Calculated properties

vdW-DF run on tungsten diphosphide (WP2) (#12) (remark: doubtful: it includes the strain energy of another functional's geometry) finished: formation energy from the elements = -0.21 eV per atom
GGA-PBEsol run on Cd2Sn2PSb3 (#5) finished: formation energy from the elements = 0.00 eV per atom
BEEF-vdW run on LaInGe (#156) finished: formation energy from the elements = -0.57 eV per atom
GGA-PBEsol run on Li2BaSrSb2 (#164) finished: formation energy from the elements = -0.98 eV per atom